Formula; Space group; Case; Theory; Remark; Result
aqueous cleavage of the Ti-N bond of Ti(NH2)3-NHTi(NH2)3 (a cluster model of a nitrogen-rich nitride of Ti) by HO2⁻ (keeping its O-O bond); -; direct reaction in 1 M etchant without forming an adduct, 3 extra explicit solvent waters; ωB97M-V/C-PCM//B3LYP-D4; "this method missed its lab check; the metal has fewer neighbors than in many solids, so may react far more easily than its film; the metal may hold too few waters; ωB97M-V's barriers on metals are below measured ones; forms with a further bridge, which can be much lower, were left out"; "overall free-energy barrier ΔG‡ (25 °C, largest climb from the reactants or any earlier minimum) 13.0 kJ/mol; log10 of the reaction rate per bond in 1/s from the Eyring equation at 25 °C with 1 M etchant 10.5"
elemental silicon; -; point defect Zr(i), charge +2, spin 1, about C3v symmetry, nucleus: Si with 4 Si at 2.34 to 2.46 Å and 1 Zr at 2.85 Å, 2.85 Å from the atom with the most spin, mean of 3 alike; DD-PBE0 on HSE06 geometries; -; net unpaired spin inside the atomic Voronoi polyhedron 0.118 electrons
a-InGaZnO (In:Ga:Zn = 10:1:1); -; "O atom (bonded to 3 In; 3.42 Å from the defect) at interstitial H (charge +1; as a hydroxyl; nearest metals Ga at 2.4 Å, In at 2.6 Å, In at 2.9 Å, In at 3.1 Å and In at 3.3 Å)"; r²SCAN; "not checked against measurements; a learned potential made the glass; includes a lasting rearrangement of the glass; without the cell's charged background, about 0.2 eV higher per unit of positive charge; with the core hole its sign may differ"; "initial-state contribution to the O 1s binding energy shift from the average over O atoms in the defect-free film -0.40 eV; initial-state ΔBE(O 1s) vs. the same atom without the defect -0.05 eV"
SiF adsorbed on the Si-terminated C54-TiSi2(111) surface precovered with 8.8 Si atoms/nm²; -; lateral cell area: 1.36 nm²; optB88-vdW//rev-vdW-DF2; the same calculation in rev-vdW-DF2 missed its lab check on clean surfaces; formation energy (gas-phase references: HF, SiH4, H2) -0.76 eV
Nb(CH3)2Cl adsorbed on Si-terminated NbSi2(10-12); -; -; optB88-vdW//rev-vdW-DF2; "the same calculation in rev-vdW-DF2 missed its lab check; the surface itself rearranges"; formation energy relative to Nb(s), CH4(g), HCl(g) and H2(g) -0.88 eV
gaseous LaBr2(NH2); -; name: amidodibromolanthanum; B2GP-PLYP-D3(BJ)//ωB97X-D3(BJ); not checked against measurements; "vertical ionization potential 9.59 eV; adiabatic ionization energy 8.65 eV; VEA 0.98 eV; electron affinity E(optimized neutral) − E(optimized anion) 1.08 eV; vertical detachment energy (VDE) of the anion 1.16 eV"
amorphous InGaZnO4 with 6.9 OH per nm²; -; "tetrakis(dimethylamido)hafnium adsorbed on a full inhibitor layer of aniline (bound by aniline + OH* → C6H6N* + H2O; 4.3 per nm²), less one molecule per cell,, 1.16 nm² cell"; optB88-vdW//r2SCAN+rVV10; "not checked against measurements; one patch of a glass that a learned potential made; the slab has a lower form"; ΔE_ads for the molecularly adsorbed state (negative = stable) -1.17 eV
isolated neutral Mo–In diatomic system; -; lowest state found, repulsive part of V(R), classical collision of moving Mo with stationary In, lab-frame projectile energy; scalar-relativistic r2SCAN; not checked against measurements; "Sn at 184 eV 480 eV Å²; Sn at 551 eV 897 eV Å²; Sn at 1836 eV 1680 eV Å²; Sn at 5507 eV 2750 eV Å²"
Ti(HN(CH3)2)(NH2) adsorbate on the (N,Ti)-terminated TiN(100) slab; -; -; rev-vdW-DF2; -; "minimum bond length from adsorbed-species titanium to surface nitrogen 1.89 Å; shortest bond between an Ti atom of the adsorbate and an Ti atom of the surface 2.80 Å; minimum bond length from adsorbed-species nitrogen to surface titanium 2.25 Å; longest Ti–N bond in the adsorbed species 2.23 Å; adsorbate C–N bond length 1.48 Å"
aqueous cleavage of the Si-O bond of Si(CH3)3-OSi(OH)3 (a cluster model of a silylated oxide or low-k film) by water (helped by acetic acid); -; direct reaction in 1 M etchant without forming an adduct, 3 extra explicit solvent waters; LC-ωPBE-D3(BJ)/SMD//B3LYP-D4; this method missed its lab check; "Gibbs free energy of the reactant complex relative to the separated reactants at 25 °C 8.6 kJ/mol; Gibbs energy of the transition state relative to the separated reactants (Si-O forms, Si-O breaks and H transfer, 25 °C) 89.8 kJ/mol; Gibbs free energy change from the separated reactants to the product complex at 25 °C 28.0 kJ/mol"
bare TiN(100) versus amorphous SiO2 with 4.1 OH per nm²; -; "initial uptake of tetrakis(dimethylamido)molybdenum after the inhibitor butanethiol (100 Pa; a layer with a one-molecule gap in each cell wherever it stays), precursor at 10 Pa"; transition-state theory on rev-vdW-DF2//r2SCAN+rVV10 (no better than guessing on published processes); "this method missed its lab check on sticking probabilities; first steps on ideal surfaces, not a film's selectivity; one patch of a glass that a learned potential made; the slab has a lower form; this approach missed its lab check on selectivity; uptake on SiO2 may be too high; uptake on TiN(100) is rough"; "decades of uptake selectivity, TiN(100) over SiO2, at 150 °C -52.4; decades of uptake selectivity, TiN(100) over SiO2, at 250 °C -44.4; decades of uptake selectivity, TiN(100) over SiO2, at 350 °C -39.0"
MoOI adsorbed on the Si-terminated Mo3Si(110) surface; -; -; r2SCAN+rVV10//rev-vdW-DF2; the same calculation in rev-vdW-DF2 missed its lab check on binding energies; "free energy of adsorption with harmonic vibrational contributions at 200 °C and 10 Pa -3.88 eV; free energy of adsorption with harmonic vibrational contributions at 300 °C and 10 Pa -3.58 eV; free energy of adsorption with harmonic vibrational contributions at 400 °C and 10 Pa -3.28 eV"
a-InGaZnO (In:Ga:Zn = 5:1:3); -; O atom (neighbours In at 2.12 Å (which has 6 O), In at 2.15 Å (5 O), In at 2.27 Å (6 O), In at 2.29 Å (6 O)), non-defective cell, melt-quench realization 4, spectrum broadened by 1 eV, photon energies calibrated using the experimental ZnO peak; r2SCAN with half a core hole; "such values missed their lab check; a learned potential made the glass"; "oxygen K-edge XAS onset (0.25 Mb cross-section threshold) 531.07 eV; centre of gravity of the oxygen K-edge X-ray absorption spectrum over 528–548 eV 538.64 eV; photon energy of the 1st of 2 absorption maxima at the oxygen K edge 533.3 eV; E_peak (O K-edge XAS, 2nd of 2 peaks) 540.0 eV"
monoclinic hafnium dioxide; -; point defect La(Hf), charge +1, spin 1, about C1 symmetry, nucleus: O with 2 Hf at 2.04 to 2.22 Å, 1 O at 2.29 Å and 1 La at 2.34 Å, with the most spin, mean of 2 alike; HSE; a lower, rearranged state exists; "¹⁷O Fermi contact term -30.2 MHz; A_dip(¹⁷O) (A∥ = A_iso + 2A_dip) -40.5 MHz; e²qQ/h for ¹⁷O -8.59 MHz; electric field gradient asymmetry parameter 0.21; net unpaired spin inside the atomic Voronoi polyhedron 0.502 electrons; l = 0 projected spin population in the atom's PAW sphere 0.011 electrons"
gas-phase dissociation AlH(AsH3)⁻ (rearranged) → Al(AsH3) + H⁻; -; -; ωB97M-V//ωB97X-D3(BJ); not checked against measurements; energy change on dissociation at 0 K 4.35 eV
missing O atom near the interface of Al2O3 with 4H-SiC(0001); -; 4.3 Å from the C-face 4H-SiC (000-1) interface (interface 2) into the amorphous Al2O3, bonded to 3 Al; HSE; one site in one model; "total spin magnetisation in charge state +2 0.00 μ_B; smallest Al-Al interatomic distance across the vacant site (charge state +2) 3.26 Å"
molybdenum monophosphide; P-6m2, hexagonal; free-standing 0.81 nm diameter [10-10] nanowire, wire stoichiometry Mo10P10, 20 atoms in the 1D unit cell; r²SCAN; "partly reconstructed from the ideal cut; another spin state competes"; electronic DOS per atom at the Fermi energy (smearing applied, Fermi energy in the bandgap) 0.231 states/(eV atom)
In-Zn-O in the amorphous phase (In:Zn at. ratio 2:1); -; In atom (bonded to 5 O at 2.08 to 2.25 Å), quenched sample no. 2, free of defects; HSE06 on r2SCAN geometries; "such values missed their lab check, which had only other elements; a learned potential made the glass"; indium-115 quadrupolar coupling C_Q 203 MHz
gas-phase ion-pair formation e⁻ + BMe2Cl → BMeCl⁺ + CH3⁻ + e⁻; -; -; r2SCAN-D4//ωB97X-D3(BJ); not checked against measurements; minimum energy thermochemically required for the reaction at 0 K 11.05 eV
a rearranged form of amorphous Al2O3 with OH, after adsorbing 5.4 HCl per nm²; -; 1.11 nm² cell; r2SCAN+rVV10; "a rebuilt layer, which a real surface needn't reach; from a provisional projection; one patch of a glass that a learned potential made"; "avg. ICOHP (O–Al back bonds, intact), before modification, surface O binding 1 added H -5.43 eV; mean ICOHP of remaining oxygen–aluminum back bonds after the modification at surface O attached to 1 added H -5.42 eV"
a-TiO2 (4.1 OH/nm²); -; reaction O-H* + Ru(tmm)(CO)3 → O-Ru(CO)3(tmm·H)* (Ru(tmm)(CO)3 = tricarbonyl(trimethylenemethane)ruthenium), slab cell with a surface area of 1.46 nm²; optB88-vdW//r2SCAN+rVV10; "not checked against measurements; one patch of a glass that a learned potential made"; reaction energy before product desorption, relative to the separated reactants -1.34 eV
Ta_3/ML-WS2 (ML = monolayer); -; before reaction with the surface; GGA-PBEsol; "the same calculation in r2SCAN+rVV10 missed its lab check; rests on an intact structure that is metastable against reacting with the surface"; energy of the heaped or upright form less the flat-lying form 1.44 eV
inward diffusion of H at the stepped Ir(211) surface; -; the most weakly bound atom of an adsorbed layer of 9.6 H atoms/nm² (7 per cell), with the others left on the surface, from its most stable site on the surface to that up to 2.15 Å deep, no tunneling; rev-vdW-DF2 + harmonic transition-state theory; not checked against measurements; "common logarithm of the first-order rate constant (s⁻¹) at 200 °C -2.2; common logarithm of the first-order rate constant (s⁻¹) at 300 °C 0.5; common logarithm of the first-order rate constant (s⁻¹) at 400 °C 2.3"
V(NEtMe)4 adsorbed on α-cristobalite SiO2(101) with 4.9 single silanols per nm²; -; 0.61 intact molecules per nm²; RPBE-D3//r2SCAN+rVV10; the same calculation in r2SCAN+rVV10 missed its lab check; E_slab+ads − E_slab − E_ads,free -1.04 eV
the aqueous reaction HF + Si(GeH3)(OSiH3)3 → SiF(OSiH3)3 + GeH4; -; undissociated molecules at 1 mol/L in pure water, no explicit solvent; ωB97M-V/SMD//B3LYP-D4; "checked against only a few measurements; the continuum hydrates HF too weakly"; "free energy of reaction ΔGr (T = 25 °C) -142.6 kJ/mol; ΔrE (electronic) -134.5 kJ/mol"
perovskite SrTiO3 with 1 Cd for Sr in 4 formula units; -; stress-free, space group Cm, pseudocubic axes a ≤ b ≤ c; r2SCAN+rVV10; "not checked against measurements; functionals disagree on how polar it is; the cell is polar, so this may be a frozen ferroelectric's response; omits the quantum motion that keeps real SrTiO3 non-polar; includes local shifts around the defects"; P_ionic from formal oxidation states 9.5 μC/cm²
gaseous WBr; -; -; PBE0-D3(BJ); -; "molecular dipole moment 3.19 D; energy of the highest occupied molecular orbital -5.95 eV; calculated HOMO-LUMO separation 3.27 eV; E_ZPE 1.5 kJ/mol; standard absolute molar entropy, 298 K 278 J/(mol K); harmonic vibrational frequency of the most intense IR band 258 cm-1"
β-Si3N4(0001) with NH2 and NH coverages of 6.0 and 6.0 nm⁻²; -; "band of the N-H stretch of hydrogen-bonded NH2 bonded to two Si (the higher in wavenumber of 2 such; one mode per cell) at the reacting site after the step N-H* + MoCl5 → N-MoCl4* + HCl, A_cell = 1.5 nm²"; r2SCAN+rVV10; "such values missed their lab check in r2SCAN+rVV10; the product may have lower forms; rough for a hydrogen-bonded group"; Morse estimate of the anharmonic vibrational wave number 2993 cm-1
gas-phase electron-impact dissociative ionization YCl2Br + e⁻ → Cl⁺ + YClBr + 2e⁻; -; -; r2SCAN-D4//ωB97X-D3(BJ); not checked against measurements; minimum energy thermochemically required for the reaction at 0 K 18.36 eV
CO(ads) → C(ads) + O(ads) over Si-terminated NiSi2 (111); -; -; optB88-vdW//rev-vdW-DF2; not checked against measurements; reaction energy E_rxn, non-interacting separate adsorbates 0.46 eV
cubic boron monophosphide; -; vacancy on P's site, 1×10²⁰ cm⁻³ of defects in the +1 charge state, neglecting phonon-carrier scattering; r2SCAN + T-matrix and Boltzmann transport; "this method missed its lab check on dopants that give free carriers; a lower structure may have been missed; this charge state may not be the stable one"; "mode-averaged phonon-defect scattering rate at ν = 1.5 THz 0.27 ns⁻¹; mode-averaged phonon-defect scattering rate at ν = 2 THz 0.89 ns⁻¹; mode-averaged phonon-defect scattering rate at ν = 3 THz 5.0 ns⁻¹; mode-averaged phonon-defect scattering rate at ν = 4 THz 18 ns⁻¹; mode-averaged phonon-defect scattering rate at ν = 6 THz 140 ns⁻¹; mode-averaged phonon-defect scattering rate at ν = 8 THz 180 ns⁻¹"
atomic I adsorbed on Si-terminated ZrSi2(021) (axes c < a < b); -; -; detailed balance with unit sticking on RPBE//rev-vdW-DF2; the same calculation in rev-vdW-DF2 missed its lab check on binding energies; "log10 of the desorption rate constant in s⁻¹ at 200 °C -11.3; log10 of the desorption rate constant in s⁻¹ at 300 °C -6.9; log10 of the desorption rate constant in s⁻¹ at 400 °C -3.8"